Computed values

TaW2MoSe8 [#25] / PBE+D3(BJ) (remark: doubtful) / density of states within about 0.4 eV of the Fermi level: 0.260 states/eV per atom
zirconium sulfocarbide MAX phase, boron dopant on a carbon site (B_C), 1 in every 8 substituted / LDA / density of states within about 0.4 eV of the Fermi level: 0.214 states/eV per atom
alpha-manganese monotelluride [#194], neutral interstitial nitrogen atom (N_i), supercell of 36 atoms / PBE / density of states within about 0.4 eV of the Fermi level: 0.335 states/eV per atom / spin polarisation near the Fermi level: 12.14 % / net spin moment of the cell: 0.257 μB / largest spin moment on one atom: 4.051 μB
InAl2N2P [#156], neutral phosphorus antisite on the nitrogen site (P_N) (next to 1 Al), supercell of 24 atoms / PBEsol / density of states within about 0.4 eV of the Fermi level: 0.072 states/eV per atom
ZrTi3N4 [#65] / PBEsol / density of states within about 0.4 eV of the Fermi level: 0.408 states/eV per atom
LaThW2B8 [#38] / PBEsol / density of states within about 0.4 eV of the Fermi level: 0.237 states/eV per atom / energy of mixing from ThWB4 and LaWB4 in the Cmmm structure: -3.308 meV/atom
CdMg4SeTe4 [#166], bismuth dopant on a tellurium site (Bi_Te) (next to 3 Cd and 3 Mg), 1 in every 12 substituted / r²SCAN / density of states within about 0.4 eV of the Fermi level: 0.155 states/eV per atom
HfWN2 [#187] / PBE / density of states within about 0.4 eV of the Fermi level: 0.305 states/eV per atom